Computed values

1. BiAu6Pd5 (Immm): r²SCAN ratio of absorption cross-section to particle volume for a small sphere suspended in water at wavelengths of 400 to 700 nm 20 μm²/μm³, ratio of absorption cross-section to particle volume for a small sphere suspended in water at wavelengths of 700 to 1350 nm 4.0 μm²/μm³
2. Sc2Hf3TiN6 (C2/m): r²SCAN ratio of absorption cross-section to particle volume for a small sphere suspended in water at wavelengths of 400 to 700 nm 49 μm²/μm³, ratio of absorption cross-section to particle volume for a small sphere suspended in water at wavelengths of 700 to 1350 nm 2.8 μm²/μm³
3. Zn9Mg2Ba (R-3m): r²SCAN ratio of absorption cross-section to particle volume for a small sphere suspended in water at wavelengths of 400 to 700 nm 8.3 μm²/μm³, ratio of absorption cross-section to particle volume for a small sphere suspended in water at wavelengths of 700 to 1350 nm 2.8 μm²/μm³
4. CuYLaSi3 (Fmmm): r²SCAN ratio of absorption cross-section to particle volume for a small sphere suspended in water at wavelengths of 400 to 700 nm 14 μm²/μm³, ratio of absorption cross-section to particle volume for a small sphere suspended in water at wavelengths of 700 to 1350 nm 5.0 μm²/μm³
5. NiCoZr6 (Amm2): r²SCAN ratio of absorption cross-section to particle volume for a small sphere suspended in water at wavelengths of 400 to 700 nm 13 μm²/μm³, ratio of absorption cross-section to particle volume for a small sphere suspended in water at wavelengths of 700 to 1350 nm 3.9 μm²/μm³
6. ZrHf2N (Cmmm): r²SCAN ratio of absorption cross-section to particle volume for a small sphere suspended in water at wavelengths of 400 to 700 nm 15 μm²/μm³, ratio of absorption cross-section to particle volume for a small sphere suspended in water at wavelengths of 700 to 1350 nm 4.7 μm²/μm³
7. ScRhZnGa (F-43m): r²SCAN ratio of absorption cross-section to particle volume for a small sphere suspended in water at wavelengths of 400 to 700 nm 17 μm²/μm³, ratio of absorption cross-section to particle volume for a small sphere suspended in water at wavelengths of 700 to 1350 nm 8.9 μm²/μm³
8. GaPd4Sc5 (P4/mmm): r²SCAN ratio of absorption cross-section to particle volume for a small sphere suspended in water at wavelengths of 400 to 700 nm 27 μm²/μm³, ratio of absorption cross-section to particle volume for a small sphere suspended in water at wavelengths of 700 to 1350 nm 7.1 μm²/μm³
9. La2Rh3IrGa4 (P-4m2): r²SCAN ratio of absorption cross-section to particle volume for a small sphere suspended in water at wavelengths of 400 to 700 nm 19 μm²/μm³, ratio of absorption cross-section to particle volume for a small sphere suspended in water at wavelengths of 700 to 1350 nm 5.9 μm²/μm³
10. Sn2AuAgLa2 (P3m1): r²SCAN ratio of absorption cross-section to particle volume for a small sphere suspended in water at wavelengths of 400 to 700 nm 16 μm²/μm³, ratio of absorption cross-section to particle volume for a small sphere suspended in water at wavelengths of 700 to 1350 nm 2.3 μm²/μm³
11. Cu2Ir7La3 (R-3m): r²SCAN ratio of absorption cross-section to particle volume for a small sphere suspended in water at wavelengths of 400 to 700 nm 13 μm²/μm³, ratio of absorption cross-section to particle volume for a small sphere suspended in water at wavelengths of 700 to 1350 nm 3.0 μm²/μm³
12. Rh4HfMgSc2 (R-3m): r²SCAN ratio of absorption cross-section to particle volume for a small sphere suspended in water at wavelengths of 400 to 700 nm 20 μm²/μm³, ratio of absorption cross-section to particle volume for a small sphere suspended in water at wavelengths of 700 to 1350 nm 5.4 μm²/μm³
13. Ti5P3O (P63/mcm): r²SCAN ratio of absorption cross-section to particle volume for a small sphere suspended in water at wavelengths of 400 to 700 nm 19 μm²/μm³, ratio of absorption cross-section to particle volume for a small sphere suspended in water at wavelengths of 700 to 1350 nm 4.0 μm²/μm³
14. MnWNb2 (Fm-3m): r²SCAN ratio of absorption cross-section to particle volume for a small sphere suspended in water at wavelengths of 400 to 700 nm 12 μm²/μm³, ratio of absorption cross-section to particle volume for a small sphere suspended in water at wavelengths of 700 to 1350 nm 2.9 μm²/μm³
15. GaZn6Au10 (P-31m): r²SCAN ratio of absorption cross-section to particle volume for a small sphere suspended in water at wavelengths of 400 to 700 nm 17 μm²/μm³, ratio of absorption cross-section to particle volume for a small sphere suspended in water at wavelengths of 700 to 1350 nm 2.2 μm²/μm³
16. Fe3Pt (Pmmm): r²SCAN ratio of absorption cross-section to particle volume for a small sphere suspended in water at wavelengths of 400 to 700 nm 14 μm²/μm³, ratio of absorption cross-section to particle volume for a small sphere suspended in water at wavelengths of 700 to 1350 nm 5.1 μm²/μm³